At the sX-LDA level, a (100)-oriented surface of cesium cadmium indium phosphide (CsCdInP2) (C2/m) (film 6.8 angstroms in thickness) shows a calculated energy gap of 1.13 eV.
At the r²SCAN+D3(BJ)-ATM level, a sheet of ZrSn4S10 (C2/m) (1 layer) shows an electron affinity (EA) of 5.67 eV.
According to HSE06, a substitutional Hf impurity at the Zr site (HfZr) in ZrTaCo4 intermetallic (F-43m) (1 out of 4) has a DOS within ~0.4 eV of E_F of 0.513 states/eV per atom, a spin polarization P close to the Fermi level of 37.24 %, a net magnetic moment of the simulation cell (spin only) of 21.9 μ_B and a largest atomic spin magnetic moment of 1.896 μ_B.
At the r²SCAN level, a substitutional In impurity at the Fe site (InFe) in CsCl-type iron monosilicide (1 out of 16) shows a DOS within ~0.4 eV of E_F of 0.634 states/eV per atom.